DFT results

Li2FeNi3O8 [R-3m, no. 166], under uniaxial strain of +3% in the [0001] direction by DFT-PBE (remark: doubtful) -> strain energy Es 5.614 meV per atom, longitudinal stress in uniaxial tension (+) or compression (−) 6.345 GPa